First-principles data

At the r2SCAN level, a (101) slab of ZrNi2Ge3 (I4/mmm) (7.7 Å thick film) shows a work function of 4.83 eV.
At the PBEsol level, substitutional Zn on the Fe site (ZnFe) in iron monoboride (FeB) (Cmcm) (1-in-12 replacement) shows a density of states N(E) averaged over approximately EF ± 0.4 eV of 0.690 states/eV per atom, a spin polarization near EF of -40.80 %, a total spin moment per cell of 9.088 μB and a maximum local spin moment of 1.075 μB.